A vanadium-on-palladium substitution in delta-Al3Pd2 (P-3m1) (1 in 18) was studied in r2SCAN, where its density of electronic states g(E) within roughly 0.4 eV on either side of the Fermi level equals 0.256 states/eV per atom, its spin polarization P close to the Fermi level equals 1.87 %, its net spin magnetic moment per cell equals 3.475 μ_B and its maximum site-projected spin moment equals 2.499 μ_B.
A strontium-on-lanthanum substitution (Sr_La) in Pd3La2Ca (P4/mmm) (1 in 8) was studied in HISS, where its density of electronic states g(E) within roughly 0.4 eV on either side of the Fermi level equals 0.450 states/eV per atom.
α-Sr2CrO4 (I4/mmm) was studied in PBEsol, where its density of electronic states g(E) within roughly 0.4 eV on either side of the Fermi level equals 0.341 states/eV per atom, its spin polarization P close to the Fermi level equals 89.64 % and its maximum site-projected spin moment equals 1.584 μ_B.
Within HSE06, a gallium-on-aluminum substitution (Ga_Al) (next to 6 Al and 8 Ru) in Al4AuRu3 (Pmmm) (1 in 16) is found to have a density of electronic states g(E) within roughly 0.4 eV on either side of the Fermi level of 0.158 states/eV per atom.
CaNi3Al2 (P6/mmm) was studied in vdW-DF3-opt2, where its density of electronic states g(E) within roughly 0.4 eV on either side of the Fermi level equals 0.447 states/eV per atom.
AgCuRu6Ti8 (Fmm2) was studied in r2SCAN, where its density of electronic states g(E) within roughly 0.4 eV on either side of the Fermi level equals 0.587 states/eV per atom and its Ti4Ru3Cu–Ti4Ru3Ag mixing energy (Fmmm endmembers as reference) equals -0.088 meV/atom.
A lead-on-arsenic substitution (Pb_As) (next to 1 As, 2 Co and 1 Fe) in CoFeAs4 (P2/m) (1 in 16) was studied in r2SCAN (remark: doubtful: the average over energy may be far from the value at the Fermi level itself, and can even change the other way), where its density of electronic states g(E) within roughly 0.4 eV on either side of the Fermi level equals 0.262 states/eV per atom.
A rhodium-on-iridium substitution (Rh_Ir) in IrCoSr3O6 (R-3c) (1 in 4) was studied in PBEsol, where its density of electronic states g(E) within roughly 0.4 eV on either side of the Fermi level equals 0.476 states/eV per atom, its spin polarization P close to the Fermi level equals -52.02 %, its net spin magnetic moment per cell equals 15.89 μ_B and its maximum site-projected spin moment equals 2.658 μ_B.